{"compound": "the gas-phase dissociative electron attachment e⁻ + MnOF → MnO⁻ + F", "method": "r2SCAN-D4//ωB97X-D3(BJ)", "remark": "not checked against measurements", "E_th (thermochemical, 0 K) [eV]": 3.54}
{"compound": "Al(C2H5)3Cl(ads) → Al(C2H5)2Cl(ads) + C2H5(ads) on mixed-terminated (Al/Rh) RhAl(110)", "method": "rev-vdW-DF2", "remark": "this method puts whole depositions too far uphill", "ΔE_rxn (species adsorbed separately) [eV]": -0.82}
{"compound": "ZrO2", "space_group": "Pca21", "system": "interstitial Au", "method": "DD-RSH-CAM", "remark": "this charge state isn't settled", "Au–O nearest-neighbour bond length for charge -3 [Å]": 2.44}
{"compound": "Ge + Bi system (two neutral atoms in free space)", "system": "lowest-energy state found, zero impact parameter, as a function of c.m. collision energy", "method": "scalar-relativistic LDA", "remark": "not checked against measurements; lacks spin-orbit coupling, which matters here", "r_min at 1 eV [Å]": 1.863, "r_min at 3 eV [Å]": 1.792, "r_min at 10 eV [Å]": 1.639, "r_min at 30 eV [Å]": 1.432, "r_min at 100 eV [Å]": 1.170}
{"compound": "gas-phase conversion of Ir(CH2CHCH2)(CO)3 to Ir(SiH3)(CO)3 via silylation by Si2H6 with release of SiH3CH2CHCH2", "method": "ωB97X-D3(BJ)", "entropy of reaction at 298 K and 1 bar [J/(mol K)]": 46.6, "zero-point energy correction to the reaction enthalpy [kJ/mol]": -0.8}
{"compound": "reaction of RuO4(g) with 4 H2(g) to give Ru(s) and 4 H2O(g)", "method": "RPBE//rev-vdW-DF2", "remark": "this method missed its lab check, putting depositions too far uphill", "ΔE_rxn (electronic) [eV]": -5.98, "ΔG_rxn (200 °C, each gas at 1 bar) [eV]": -5.02, "ΔG_rxn (300 °C, each gas at 1 bar) [eV]": -4.97, "ΔG_rxn (400 °C, each gas at 1 bar) [eV]": -4.91}
{"compound": "H/Cu(111)", "system": "least tightly bound of 5 adsorbed H per cell (9.9 per nm²), on its energetically most favorable site, with the others kept on the surface", "method": "rev-vdW-DF2", "perpendicular height of hydrogen measured from the outermost atoms of the clean surface [Å]": 1.01, "r(H–nearest Cu) [Å]": 1.74, "nearest-neighbor H–H distance between this atom and the rest of the layer [Å]": 3.88, "H Bader charge [e]": -0.24}
{"compound": "non-crystalline InGaZnO4", "system": "O atom (neighbours Ga at 1.88 Å (which has 5 O), Zn at 1.96 Å (4 O), In at 2.18 Å (5 O); 2.68 Å from the defect) at interstitial H (charge -1; as H on metal; nearest metals In at 1.9 Å, In at 1.9 Å, Ga at 2.8 Å, Ga at 2.8 Å and Zn at 3.2 Å)", "method": "r2SCAN ΔSCF", "remark": "not checked against measurements; a learned potential made the glass; usually not the lowest form at this charge; includes a lasting rearrangement of the glass; without the cell's charged background, about 0.2 eV higher per unit of positive charge", "O 1s XPS binding energy shift vs. the mean over O atoms in the defect-free film [eV]": -0.90}
{"compound": "the gas-phase dissociative electron attachment e⁻ + In(EtCp)Me2 → In(EtCp)Me⁻ (rearranged) + CH3", "method": "ωB97M-V//ωB97X-D3(BJ)", "remark": "not checked against measurements", "E_th (thermochemical, 0 K) [eV]": 0.76}
{"compound": "As + Tl system (two neutral atoms in free space)", "system": "for the lowest-energy unrestricted determinant found", "method": "scalar-relativistic LDA", "remark": "unlike r2SCAN's", "number of unpaired electrons (n_α − n_β) at r = 0.4 Å": 2, "number of unpaired electrons (n_α − n_β) at r = 0.5 Å": 0.00}
{"compound": "bare RuAl(110)", "system": "surface Ru atom (bonded to 6 Al and 4 Ru, and to O of the adsorbate; 0.2 Å above the adsorbate-free surface's top heavy atom; one of 2 alike) beside intact adsorbed O2, coverage 1.00 per nm²", "method": "PBEsol ΔSCF on r2SCAN+rVV10 geometries", "remark": "its lab check passed, but had no case like this; at best metastable, as a reacted form is lower", "binding energy offset of the ruthenium 3d5/2 photoemission peak from the substrate's own peak [eV]": 0.57}
{"compound": "Zn_Li defect at the (11-20) 180° domain wall in R3c LiNbO3", "system": "Y wall, defect charge +1 e, site (0.25, 0.25, 0.25) of the paraelectric rhombohedral parent cell, A_wall = 82 Å² per defect", "method": "r2SCAN on r2SCAN+rVV10 geometries", "remark": "not checked against measurements", "domain-wall motion barrier without the defect, for the same wall area [eV]": 0.214}
{"compound": "N-doped amorphous In-Ga-O (one N_O, In:Ga = 1:1)", "system": "charge +1, as N bonded to an O, with O bonded to Ga at 1.87 Å, In at 2.46 Å, and N bonded to In at 2.04 Å, In at 2.14 Å, In at 2.20 Å", "method": "DFT (r2SCAN)", "remark": "a learned potential made the glass", "d(O–N) [Å]": 1.505, "harmonic wavenumber of the highest localised defect vibration (host immobilised) [cm^-1]": 840, "net Bader charge of that oxygen atom [e]": -0.89, "net Bader charge of that nitrogen atom [e]": -0.87}
{"compound": "YAG (Y3Al5O12)", "space_group": "Ia-3d", "system": "C on Y's site, with the pure elements as reservoirs", "method": "hybrid DFT (HSE06)", "remark": "a hybrid suits this metal reservoir poorly; not checked against measurements", "formation energy at the VBM for charge state -3 [eV]": 27.34}
{"compound": "alpha-phase Al2O3 with a clean exposed (0001) plane", "system": "ordered monolayer of the sulfonic acid C4H10O3S (R-SO3H → RSO3* + H*, R = butyl, H* on a surface anion), 3.41 molecules/nm², 2 per cell", "method": "r2SCAN+rVV10 on rev-vdW-DF2 geometries", "remark": "not checked against measurements", "monolayer formation energy per molecule from the uncoated substrate and the vapor (negative values favorable) [eV]": -3.31}
{"compound": "bare TiSi2 (C54) (001)", "system": "reaction HfI4 → HfI3* + I*, at a gas pressure of 10 Pa, in a 1.57 nm² simulation cell", "method": "transition-state theory on r2SCAN+rVV10", "remark": "this method missed its lab check on sticking probabilities; other bonds change too; the product can fall back, so it assumes a further step that takes 1 s; the saddle may be that of another motion; the slab has a lower form", "lg(r_net / s⁻¹) per site, competing pathways excluded, T = 150 °C": -2.8, "lg(r_net / s⁻¹) per site, competing pathways excluded, T = 250 °C": -2.1, "lg(r_net / s⁻¹) per site, competing pathways excluded, T = 350 °C": -1.7, "lg(r_net / s⁻¹) per site, competing pathways excluded, T = 450 °C": -1.4}
{"compound": "rutile SnO2", "system": "N-for-O substitution (NO), neutral defect, S = 1/2, concentration 1 × 10²⁰ cm⁻³, directionally averaged", "method": "HSE06 (partly with r2SCAN force constants) + T-matrix and Boltzmann transport", "remark": "the same calculation in r2SCAN missed its lab check; leaves out scattering by the defect's spin or reorientation", "drop in κ_lat at T = 300 K [%]": 2.9, "thermal resistivity increment ΔW (300 K) [m K/kW]": 0.63}
{"compound": "Si0.5Ge0.5(100)-(2×1) with one F per dimer atom", "system": "etch step (*Ge)SiF3 → *GeF + SiF2(g) (SiF2 leaving; once the site has reacted with 2 F2), reactant-state bonds at one Si centre: r(Si–F) = 1.56/1.59/1.59 Å, r(Si–Ge) = 2.36 Å, cell area = 1.22 nm²", "method": "rev-vdW-DF2//r2SCAN+rVV10", "remark": "r2SCAN+rVV10 missed its lab check on desorption; one random arrangement of the alloy; other bonds change too", "overall reaction energy to the desorbed products [eV]": 2.85}
{"compound": "surface step Ta(CH3O)(ads) → Ta(ads) + CH3O(ads) on Al3Ta(110) with Al termination", "method": "rev-vdW-DF2", "length of the breaking Ta-O bond in the transition state [Å]": 2.81, "magnitude of the imaginary frequency at the transition state in the rigid-slab approximation [cm^-1]": 160, "q_Bader(ads) at the TS [e]": -1.25, "ZPE correction to the forward barrier [eV]": -0.02}
{"compound": "β-Si3N4(0001) with 6.0 NH2 and 6.0 NH per nm²", "system": "surface N atom (bonded to 2 Si, and to Ga of the adsorbate; 1.4 Å below the adsorbate-free surface's top heavy atom) beside the adsorbed product of the step N-GaMe2* + NH3 → N-GaMe(NH2)* + CH4 (earlier: GaMe3 binds at N-H and loses Me as CH4), coverage 0.67 per nm²", "method": "r2SCAN on r2SCAN+rVV10 geometries", "remark": "the product may have lower forms", "ground-state Bader charge of N [e]": -2.13, "Bader charge of N with the core hole (hole charge included) [e]": -1.62}
{"compound": "4H-SiC", "system": "W interstitial (W_{i}), 4H polytype, charge +1, spin 1/2, about C3v symmetry, nucleus: C with 4 Si at 1.82 to 2.05 Å and 1 W at 2.19 Å, 2.19 Å from the atom with the most spin, mean of 3 alike", "method": "hybrid DFT (HSE06)", "smallest-magnitude principal value of the ¹³C hyperfine tensor [MHz]": -4.84, "intermediate-magnitude principal value of the ¹³C hyperfine tensor [MHz]": -5.86, "largest-magnitude principal value of the ¹³C hyperfine tensor [MHz]": 11.0, "core-polarization contribution to the ¹³C isotropic hyperfine coupling constant [MHz]": -5.96}
{"compound": "amorphous SiO2 with one OH group to six Si (modelled as Si36O75H6)", "system": "reaction Si-O + NH3 → Si-NH2 + H-O of one molecule with one Si-O bond, at one 1.61 Å bond picked as typical, with the attacked Si bonded to 4 O, and the leaving O to 2 Si at an angle of 134° to the bond", "method": "transition-state theory on r2SCAN+rVV10", "remark": "not checked against measurements; the glass is a bond-switching model; rough, as the saddle's unstable mode wasn't resolved; no tunnelling or back reaction", "log10(A/s⁻¹) at 900 °C (ZPE term included in A)": 10.9}
{"compound": "gas-phase reaction Y(OMe)3 + NH3 → Y(NH2)(OMe)2 + MeOH", "method": "r2SCAN-D4//ωB97M-V", "remark": "not checked against measurements; the saddle lies below the separated products; the reactants first form a complex; the barrier from the reactants' complex may be much higher", "Δ‡H (one step, 298 K, from separated reactants) [kJ/mol]": -32.5}
{"compound": "atomic F adsorbed on bare tetragonal SrTiO3(001), SrO-ended", "system": "θ = 0.83 nm⁻²", "method": "HSE06-D3//r2SCAN+rVV10", "remark": "not checked against measurements; the real surface's reconstruction is left out", "electronic adsorption energy ΔE_ads, exothermic negative [eV]": -2.98, "ΔE_ads relative to ½ F2(g) [eV]": -2.20}
{"compound": "gaseous Si(tBu)F2", "system": "name: (tert-butyl)difluorosilicon", "method": "PBE0-D3(BJ)//ωB97X-D3(BJ)", "remark": "not checked against measurements", "vertical ionisation energy (VIE) [eV]": 8.38, "AIE [eV]": 7.35, "vertical electron affinity (VEA) [eV]": 0.92, "anion vertical electron detachment energy (VEDE) [eV]": 2.11}
{"compound": "I atom elimination from ReI4 upon gas-phase electron capture to leave the ReI3⁻ anion", "method": "ωB97M-V//ωB97X-D3(BJ)", "remark": "not checked against measurements", "E_th (thermochemical, 0 K) [eV]": -1.11}
{"compound": "diamond cubic Si", "space_group": "Fd-3m", "system": "interstitial Ca, in its lowest form at each charge", "method": "DFT (r2SCAN)", "lowest eigenvalue of the elastic dipole tensor in charge state +1, with the Fermi level at the VBM (positive for lattice expansion) [eV]": 13.0, "intermediate principal double-force moment of the defect (elastic dipole, positive = expansive), charge +1, Fermi level at the top of the valence band [eV]": 13.3, "maximum principal elastic dipole, charge +1, E_F − E_VBM = 0 (positive for expansion) [eV]": 13.3}
{"compound": "the aqueous cleavage of the Ge-Ge bond of Ge(SiH3)2(OH)-GeH3 (a cluster model of SiGe) by water", "system": "3 further explicit waters, in pure water, associative path", "method": "ωB97M-V/C-PCM//B3LYP-D4", "remark": "this method missed its lab check; the change with temperature is unreliable; ωB97M-V's barriers for Ge and SiGe are far above those from measured etch rates", "log₁₀(k_TST/s⁻¹) per bond (pure H₂O, 80 °C)": -11.2, "log₁₀(k_TST/s⁻¹) per bond (pure H₂O, 160 °C)": -8.3}
{"compound": "single Ir adatom at a B-type step on Ir(111) with Sb in every other edge site", "method": "transition-state theory on PBEsol with r2SCAN+rVV10's prefactor", "remark": "the same calculation in r2SCAN+rVV10 missed its lab check on barriers; the adatom is metastable, as it's lower once it enters or rearranges the surface; the added element's arrangement is assumed", "periphery-diffusion hopping rate per path along the foot of the step at 25 °C [s⁻¹]": 0.0053, "periphery-diffusion hopping rate per path along the foot of the step at 100 °C [s⁻¹]": 4.5, "periphery-diffusion hopping rate per path along the foot of the step at 250 °C [s⁻¹]": 9700, "periphery-diffusion hopping rate per path along the foot of the step at 400 °C [s⁻¹]": 690000}
{"compound": "O vacancy near the amorphous SiO2/amorphous InGaZnO4 interface", "system": "5.5 Å into the amorphous SiO2 from interface 1, total charge 0, reaction: Si-Si + H2 → Si-H + H-Si", "method": "r2SCAN + transition-state theory with a kT/h prefactor", "remark": "one path at one site in one model; may include a change elsewhere in the stack; not checked against measurements", "log10(k_forward [s⁻¹]), ZPE included, at 125 °C": -16.1, "log10(k_forward [s⁻¹]), ZPE included, at 400 °C": -4.0, "log10 of the ZPE-corrected reverse rate constant in s⁻¹ at 125 °C": -19.2, "log10 of the ZPE-corrected reverse rate constant in s⁻¹ at 400 °C": -5.8}
{"compound": "diamond-cubic Ge", "space_group": "Fd-3m", "system": "Ru on Ge's site, neutral", "method": "DFT (r2SCAN)", "isotropic on-site force constant of Ru [eV/Å²]": 17.0}
{"compound": "dried amorphous SiO2, with strained, exposed Si and 1.4 free OH per nm²", "system": "O atom (in C7H5CoO2; bonded to C; accepting an H bond from O) of reacted CoCp(CO)2 (inserted into a surface Si-O bond), coverage 0.69 per nm²", "method": "r2SCAN ΔSCF on r2SCAN+rVV10 geometries", "remark": "its lab check passed, but had no case like this; one small patch, and a learned potential made the glass; the surface is metastable, as it has a lower form; other products may be lower", "binding energy E_b of the oxygen 1s level with respect to the vacuum level of the surface without adsorbates (calibrated to one measured line) [eV]": 539.56, "binding energy offset of the oxygen 1s photoemission peak from the substrate's own peak [eV]": 1.39, "initial-state component of the O 1s binding energy shift with respect to the substrate line [eV]": 2.09, "final-state contribution to the O 1s core-level shift relative to the substrate peak [eV]": -0.70}